Calculated properties

Al3B5As8 in Pm by PBEsol => lattice constant a 6.201 Å, lattice constant b 3.293 Å, lattice constant c 12.80 Å, density 4.685 g/cm³, mean distance to the nearest neighbour 2.078 Å, β of the conventional cell 95.50 °
Ag in R-3m by PBEsol => lattice constant a 2.850 Å, lattice constant c 21.29 Å, density 10.76 g/cm³, mean distance to the nearest neighbour 2.850 Å [experiment: Ag (Fm-3m): density 10.5 g/cm³ (pure)]
titanium tantalum aluminum carbide Ti5TaAl2C4 in P3m1, -1.2% biaxial strain in the (0001) plane by r2SCAN => lattice constant a 3.045 Å, lattice constant c 18.75 Å, density 5.760 g/cm³, mean distance to the nearest neighbour 2.231 Å, shortest distance from Al to its first shell of neighbours 2.866 Å, longest distance from Al to its first shell of neighbours 3.045 Å
fluorite-type cobalt disilicide in Fm-3m, at 15 GPa by r2SCAN => lattice constant a 5.199 Å, density 5.441 g/cm³, mean distance to the nearest neighbour 2.251 Å, shortest distance from Si to its first shell of neighbours 2.251 Å, longest distance from Si to its first shell of neighbours 2.251 Å, change in volume -6.333 % [experiment: CoSi2 (cubic, Fm-3m) at ambient pressure: a = 5.365 Å, density 5 g/cm³]
RuMoCN in P3m1 by r2SCAN => lattice constant a 2.871 Å, lattice constant c 11.30 Å, density 9.179 g/cm³, mean distance to the nearest neighbour 2.102 Å
MnCo4Ni3 in P-4m2, +2% uniaxial strain along [001] by PBEsol => lattice constant a 3.481 Å, lattice constant c 7.042 Å, density 9.084 g/cm³, mean distance to the nearest neighbour 2.438 Å, shortest distance from Co to its first shell of neighbours 2.418 Å, longest distance from Co to its first shell of neighbours 2.534 Å
Pb2ZrTiO6 in P4mm, +2.25% uniaxial strain along [110] by PBE => lattice constant a 5.728 Å, lattice constant c 4.358 Å, density 7.546 g/cm³, mean distance to the nearest neighbour 2.050 Å, shortest distance from Zr to its first shell of neighbours 1.975 Å, longest distance from Zr to its first shell of neighbours 2.136 Å
Na3LiS4 in P-3m1, +1.2% biaxial strain in the (0001) plane by LDA => lattice constant a 4.345 Å, lattice constant c 9.566 Å, density 2.167 g/cm³, mean distance to the nearest neighbour 2.474 Å, shortest distance from Na to its first shell of neighbours 2.731 Å, longest distance from Na to its first shell of neighbours 2.871 Å
BC2P in P2221, -1.2% uniaxial strain along [100] by PBE => lattice constant a 4.008 Å, lattice constant b 4.087 Å, lattice constant c 4.045 Å, density 3.299 g/cm³, mean distance to the nearest neighbour 1.707 Å, shortest distance from C to its first shell of neighbours 1.655 Å
In2Al2As3P in Fmm2 by r2SCAN => lattice constant a 8.235 Å, lattice constant b 8.257 Å, lattice constant c 11.68 Å, density 4.510 g/cm³, mean distance to the nearest neighbour 2.466 Å
HfZr2TiO8 in C222, -2% biaxial strain in the (001) plane by PBEsol => lattice constant a 5.449 Å, lattice constant b 10.18 Å, lattice constant c 5.703 Å, density 5.635 g/cm³, mean distance to the nearest neighbour 1.999 Å, shortest distance from Ti to its first shell of neighbours 1.956 Å
In2Ga3PAs4 in R3m, at 4 GPa by PBEsol => lattice constant a 4.019 Å, lattice constant c 49.38 Å, density 5.549 g/cm³, mean distance to the nearest neighbour 2.415 Å, shortest distance from Ga to its first shell of neighbours 2.315 Å, longest distance from Ga to its first shell of neighbours 2.442 Å
yttrium niobate (YNbO4) in P-4m2, at 2 GPa by PBEsol => lattice constant a 3.546 Å, lattice constant c 5.319 Å, density 6.104 g/cm³, mean distance to the nearest neighbour 2.086 Å, shortest distance from Y to its first shell of neighbours 2.161 Å, longest distance from Y to its first shell of neighbours 2.161 Å [experiment: YNbO4 (β-fergusonite, C2/c) at ambient pressure: density 5.57 g/cm³ (calculated from cell)]
Zr2CN in R-3m, +1% biaxial strain in the (0001) plane by PBE => lattice constant a 3.324 Å, lattice constant c 16.05 Å, density 6.762 g/cm³, mean distance to the nearest neighbour 2.336 Å, shortest distance from Zr to its first shell of neighbours 2.332 Å, longest distance from Zr to its first shell of neighbours 2.347 Å
intermetallic TaMnCoAl in F-43m by PBE => lattice constant a 5.940 Å, density 10.20 g/cm³, mean distance to the nearest neighbour 2.572 Å
27R-silicon carbide in R3m, -1.6% uniaxial strain along [11-20] by PBEsol => lattice constant a 3.074 Å, lattice constant c 68.07 Å, density 3.260 g/cm³, mean distance to the nearest neighbour 1.872 Å, shortest distance from C to its first shell of neighbours 1.871 Å, longest distance from C to its first shell of neighbours 1.892 Å [experiment: unstrained SiC (27R, R3m): a = 3.08, c = 68 Å, density 3.21 g/cm³]